DFT results

LAK on r2SCAN geometries run on underdense amorphous InGaZnO4 of density 4.75 g/cm³, O atom (bonded to 2 Ga and 1 Zn at 1.80 to 1.95 Å), defect-free, melt-quenched sample 3 (remark: such values missed their lab check; a learned potential made the glass) finished: nuclear quadrupole coupling constant C_Q of ¹⁷O = 5.30 MHz